Simulation summary

Calculations on hexagonal BiSbZr6 (P-6m2, hexagonal) with DFT (LDA) yield a N(E) within ~0.2 eV of E_F of 1.208 states/eV per atom.